| Formula | Case | Theory | Remark | VIE [eV] | Adiabatic ionization potential [eV] | EA_adiab [eV] |
|---|---|---|---|---|---|---|
| gaseous Zr(NH2) | name: amidozirconium | PBE0-D3(BJ)//ωB97X-D3(BJ) | not checked against measurements; a ground state's spin is unsure | 5.91 | 5.89 | 0.58 |